According to r²SCAN+rVV10, the reaction O-[C3H9Si]* + MoO2Br2 → O-MoO2Br* + [C3H9Si]Br at a full inhibitor layer of (dimethylamino)trimethylsilane (bound by SiMe3(NMe2) + H* → SiC3H9* + C2H7N; 2.8 per nm²), less one molecule per cell, on non-crystalline SiO₂ with 4.1 surface OH groups per square nanometer (1.45 nm² supercell) (remark: one patch of a glass that a learned potential made; the slab has a lower form) has an interatomic distance between the reacting silicon and bromine atoms at the transition state of 2.70 Å, an interatomic distance between the reacting molybdenum and oxygen atoms at the transition state of 2.10 Å, an interatomic distance between the reacting silicon and oxygen atoms at the transition state of 2.19 Å and an interatomic distance between the reacting molybdenum and bromine atoms at the transition state of 2.62 Å.